At the r2SCAN meta-GGA level, EuNiAs (No. 194) shows a mass density of 7.88 g/cm^3, a signed distance to the hull of all other phases (positive above) of -19 meV atom⁻¹, a cohesive energy per atom of 4.21 eV per atom and an electronic density of states at the Fermi level N(EF) of 1.19 per eV per atom.
According to r²SCAN+U, Ac2NiTcO6 (No. 13) has a largest atomic magnetic moment of 1.61 μ_B, a Js of 0.00 T and a ferromagnetic stabilization energy relative to the lowest competing magnetic order of -113 meV per magnetic atom.
At the r²SCAN+rVV10 level, Na2Be2GeSe (Pmma) shows a formation energy per atom of -0.36 eV per atom.
According to PBE against the same structure, KTaO3 (Ima2) (compare: structure) has an energy with respect to the lower-energy polymorph reported for the trial (PBE) of 39 meV atom⁻¹.
At the r2SCAN meta-GGA level, FeThS3 (No. 63) shows a magnetic moment per atom of 0.00 μB/atom.
At the r²SCAN+U+rVV10 level, Cr2TaO6 (No. 60) shows a largest atomic magnetic moment of 2.37 μ_B, a Js of 0.63 T, an absolute spin polarisation at the Fermi level of 100 % and a ferromagnetic stabilization energy relative to the lowest competing magnetic order of 10 meV per magnetic atom.
At the r2SCAN meta-GGA level, K2BiCl6 (No. 14) shows a volume of 30.7 Å³ per atom.
At the r2SCAN meta-GGA level, Ba3Al2O5Cl2 (No. 139) shows a mass density of 5.17 g/cm^3, a signed distance to the hull of all other phases (positive above) of 167 meV atom⁻¹ and a cohesive energy per atom of 5.53 eV per atom.
According to r2SCAN meta-GGA, Fe2TaSi (No. 225) has a mass density of 10.73 g/cm^3, a signed distance to the hull of all other phases (positive above) of 104 meV atom⁻¹, a cohesive energy per atom of 5.78 eV per atom and an electronic density of states at the Fermi level N(EF) of 0.26 per eV per atom.
At the HSE06 hybrid DFT level, CsP2O4N (No. 31) shows a calculated smallest direct gap of 6.50 eV.
According to HSE06 hybrid DFT, BaS2O7 (No. 9) has a calculated smallest direct gap of 7.34 eV, a mass density of 3.61 g/cm^3 and a signed distance to the hull of all other phases (positive above) of 37 meV atom⁻¹.
At the r2SCAN meta-GGA level, Ca2TeSe (No. 166) shows a magnetic moment per atom of 0.00 μB/atom.